In2GaBSb3P (Pmm2) / optB88-vdW (remark: doubtful: it includes the strain energy of another functional's geometry) / energy of mixing from In2GaBSb4 and In2GaBP4 in the Pmm2 structure 12.67 meV/atom